{"formula": "Ni3Tl2Se2", "sg": "R-3m", "xc": "PET-OMat-S (machine-learned potential)", "lowest optical phonon at the zone centre (negative if imaginary) [cm⁻¹]": 51.95}
{"formula": "LaIr2SnSi", "sg": "I4mm", "xc": "DFT-HSE06", "lowest optical phonon at the zone centre (negative if imaginary) [cm⁻¹]": 111.6}
{"formula": "NaLiPb2Cl6", "sg": "R3", "xc": "DFT-r2SCAN", "lowest optical phonon at the zone centre (negative if imaginary) [cm⁻¹]": 53.31}
{"formula": "CaSnN2", "sg": "Pmmn", "xc": "DFT-PBEsol", "lowest optical phonon at the zone centre (negative if imaginary) [cm⁻¹]": 59.71}
{"formula": "Sr2PtZn", "sg": "R3m", "xc": "PET-MAD-S 1.6 (machine-learned potential)", "lowest optical phonon at the zone centre (negative if imaginary) [cm⁻¹]": 80.97}
{"formula": "C20H28I2O4", "sg": "P21/c", "xc": "rVV10", "lowest optical phonon at the zone centre (negative if imaginary) [cm⁻¹]": 20.68}
{"formula": "NaMoIn2F6", "sg": "Fm-3m", "xc": "DFT-PBEsol", "lowest optical phonon at the zone centre (negative if imaginary) [cm⁻¹]": -67.79}
{"formula": "wurtzite zinc polonide", "xc": "DFT (LDA)", "lowest optical phonon at the zone centre (negative if imaginary) [cm⁻¹]": 15.79}